When Co4NiPt3 [No. 8] is calculated with PBEsol+DMFT, the largest persistent d-electron local moment in the paramagnet is 1.296 Bohr magnetons, the largest instantaneous d-shell magnetic moment is 1.790 Bohr magnetons and the quasiparticle mass enhancement factor m*/mb is 2.604.
We ran PBEsol+DMFT on B11 TiAu [No. 129] ([001] axis strained uniaxially by -1.6%) and found that its largest persistent d-electron local moment in the paramagnet is 0.095 Bohr magnetons, its largest instantaneous d-shell magnetic moment is 1.660 Bohr magnetons and its quasiparticle mass enhancement factor m*/mb is 1.161.
We ran PBEsol+DMFT on Ca2NiLi3Ga4 [No. 115] and found that its largest persistent d-electron local moment in the paramagnet is 0.068 Bohr magnetons, its largest instantaneous d-shell magnetic moment is 0.983 Bohr magnetons and its quasiparticle mass enhancement factor m*/mb is 1.060.
We ran PBEsol+DMFT on Sc3RhIr2Ge3 [No. 38] and found that its largest persistent d-electron local moment in the paramagnet is 0.000 Bohr magnetons, its largest instantaneous d-shell magnetic moment is 1.191 Bohr magnetons and its quasiparticle mass enhancement factor m*/mb is 1.015.
We ran PBEsol+DMFT on CrCo8 [I4/mmm] and found that its largest persistent d-electron local moment in the paramagnet is 0.473 Bohr magnetons, its largest instantaneous d-shell magnetic moment is 2.106 Bohr magnetons and its quasiparticle mass enhancement factor m*/mb is 1.816.
When FePtCu2 [No. 119] is calculated with PBEsol+DMFT, the largest persistent d-electron local moment in the paramagnet is 2.619 Bohr magnetons and the largest instantaneous d-shell magnetic moment is 2.795 Bohr magnetons.
When Zr4TiTaN6 [No. 38] (-1% biaxial strain parallel to (100)) is calculated with PBEsol+DMFT, the largest persistent d-electron local moment in the paramagnet is 0.080 Bohr magnetons, the largest instantaneous d-shell magnetic moment is 1.412 Bohr magnetons and the quasiparticle mass enhancement factor m*/mb is 1.033.
When NbPt2Se3Te3 [No. 8] is calculated with PBEsol+DMFT, the largest persistent d-electron local moment in the paramagnet is 0.235 Bohr magnetons, the largest instantaneous d-shell magnetic moment is 1.750 Bohr magnetons and the quasiparticle mass enhancement factor m*/mb is 1.070.
When Mn6S4SeTe [Cm] is calculated with PBEsol+DMFT (remark: not the ground state), the largest persistent d-electron local moment in the paramagnet is 4.818 Bohr magnetons and the largest instantaneous d-shell magnetic moment is 4.837 Bohr magnetons.
When CuTi2Sb3 [No. 115] (sheared by +3.6% between the [100] and [001] axes) is calculated with PBEsol+DMFT, the largest persistent d-electron local moment in the paramagnet is 0.244 Bohr magnetons, the largest instantaneous d-shell magnetic moment is 1.666 Bohr magnetons and the quasiparticle mass enhancement factor m*/mb is 1.208.
When CaPdO3 [No. 186] is calculated with PBEsol+DMFT, the largest persistent d-electron local moment in the paramagnet is 0.010 Bohr magnetons and the largest instantaneous d-shell magnetic moment is 1.104 Bohr magnetons.
We ran PBEsol+DMFT on half-Heusler NbIrGe and found that its largest persistent d-electron local moment in the paramagnet is 0.022 Bohr magnetons and its largest instantaneous d-shell magnetic moment is 1.680 Bohr magnetons.
We ran PBEsol+DMFT on Rb3RhH6 [Fm-3m] (at 6 GPa) and found that its largest persistent d-electron local moment in the paramagnet is 0.000 Bohr magnetons and its largest instantaneous d-shell magnetic moment is 1.042 Bohr magnetons.
When V8Hg [No. 139] is calculated with PBEsol+DMFT, the largest persistent d-electron local moment in the paramagnet is 0.292 Bohr magnetons, the largest instantaneous d-shell magnetic moment is 1.941 Bohr magnetons and the quasiparticle mass enhancement factor m*/mb is 1.327.
We ran PBEsol+DMFT on Ta5Nb2 [No. 139] and found that its largest persistent d-electron local moment in the paramagnet is 0.126 Bohr magnetons, its largest instantaneous d-shell magnetic moment is 1.738 Bohr magnetons and its quasiparticle mass enhancement factor m*/mb is 1.035.
When CuZnS2O8 [No. 12] is calculated with PBEsol+DMFT, the largest persistent d-electron local moment in the paramagnet is 0.962 Bohr magnetons and the largest instantaneous d-shell magnetic moment is 0.985 Bohr magnetons.